bare amorphous Al2O3 substrate, surface Al atom (bonded to 3 O, and to F of the adsorbate; 0.2 Å below the adsorbate-free surface's top heavy atom) beside intact adsorbed WF6, adsorption density 0.90 nm⁻²; r2SCAN ΔSCF on r2SCAN+rVV10 geometries (remark: its lab check passed, but had no case like this; one small patch, and a learned potential made the glass; partly dissociated, with a bond stretched by over 18%; at best metastable, as a reacted form is lower); Al 2p3/2 binding energy shift relative to the substrate peak 0.42 eV; Al 2p3/2 core-level shift excluding final-state screening, relative to the same line of the substrate 0.04 eV; screening component of the substrate-referenced aluminum 2p3/2 binding-energy shift 0.38 eV
TiN(111), with a full layer of O in the places of the next N, and H on one O in three, Al atom (in C2H6Al; bonded to 2 C, and to 2 O of the surface) of the adsorbed product of the step O-H* + AlMe3 → O-AlMe2* + CH4, coverage 1.08 per nm²; PBEsol ΔSCF on r2SCAN+rVV10 geometries (remark: not checked against measurements; an idealized termination; the product may have lower forms); core-level Al 2p3/2 binding-energy shift (relative to Al bonded to 3 C in gaseous AlMe3, after adding the adsorbate-free surface's work function) -2.25 eV
AlN(10-10) surface with every topmost Al capped by one OH and every topmost N by one H, surface Al atom (bonded to 3 N and O, and to F of the adsorbate; 1.6 Å below the adsorbate-free surface's top heavy atom) beside intact adsorbed WF6, adsorption density 1.08 nm⁻²; PBEsol ΔSCF on r2SCAN+rVV10 geometries (remark: its lab check passed, but had no case like this; the surface is metastable, as it has a lower form; partly dissociated, with a bond stretched by over 18%; at best metastable, as a reacted form is lower; a bond of the surface opens); Al 2p3/2 binding energy shift relative to the substrate peak 0.83 eV
bare NiAl(110), surface Al atom (bonded to 6 Ni and 4 Al, and to O of the adsorbate; 0.1 Å above the adsorbate-free surface's top heavy atom) beside intact adsorbed phenol, coverage 1.08 per nm²; RPBE ΔSCF on r2SCAN+rVV10 geometries (remark: its lab check passed, but had no case like this); Al 2p3/2 binding energy shift relative to the substrate peak 0.30 eV
bare Co(0001) slab, Al atom (in C2H6Al; bonded to 2 C, and to 3 Co of the surface) of the adsorbed product of the step AlHMe2 → AlMe2* + H*, adsorption density 1.19 nm⁻²; r2SCAN ΔSCF on r2SCAN+rVV10 geometries (remark: not checked against measurements; the product may have lower forms); core-level Al 2p3/2 binding-energy shift (relative to Al bonded to H and 2 C in gaseous AlHMe2, after adding the adsorbate-free surface's work function) -2.47 eV; initial-state part of the Al 2p3/2 shift (relative to Al bonded to H and 2 C in gaseous AlHMe2, after adding the adsorbate-free surface's work function) 0.87 eV; final-state (screening) part of the Al 2p3/2 shift (relative to Al bonded to H and 2 C in gaseous AlHMe2, after adding the adsorbate-free surface's work function) -3.34 eV
bare Ru(0001) slab, Al atom (bonded to N, and to 3 Ru of the surface) of intact adsorbed AlH3(NMe3), adsorption density 0.99 nm⁻²; PBEsol ΔSCF on r2SCAN+rVV10 geometries (remark: not checked against measurements); core-level Al 2p3/2 binding-energy shift (relative to Al bonded to 3 H and N in gaseous AlH3(NMe3), after adding the adsorbate-free surface's work function) -0.08 eV
α-cristobalite SiO2 (101) with a trimethylsiloxy grafting density of 2.4 nm⁻² and a surface OH density of 2.4 nm⁻², Al atom (bonded to C and 2 Cl, and to O of the surface) of intact adsorbed AlMeCl2, adsorption density 0.61 nm⁻²; HSE06 ΔSCF on r2SCAN+rVV10 geometries (remark: not checked against measurements; one of several forms of this termination); core-level Al 2p3/2 binding-energy shift (relative to Al bonded to C and 2 Cl in gaseous AlMeCl2) -2.18 eV